{"formula": "Sc3Ni4P4", "sg": "C2/m", "case": "neutral P vacancy (9-fold site), 33-atom cell", "xc": "mBEEF", "density of states within about 0.4 eV of the Fermi energy [states/eV per atom]": 0.419}
{"formula": "Ta4C2SiGe", "sg": "P-6m2, no. 187", "xc": "r²SCAN", "density of states within about 0.4 eV of the Fermi energy [states/eV per atom]": 0.319}
{"formula": "Ag3Pt3Te8", "sg": "R-3m, no. 166", "case": "Se-on-Te substitution (next to 1 Ag and 3 Pt), 1 in 16", "xc": "r²SCAN", "density of states within about 0.4 eV of the Fermi energy [states/eV per atom]": 0.502}
{"formula": "SrZrCu10", "sg": "Pmmm", "case": "Ag substituting for Cu (site 2 of 5), 1 in 20", "xc": "r²SCAN", "density of states within about 0.4 eV of the Fermi energy [states/eV per atom]": 0.516}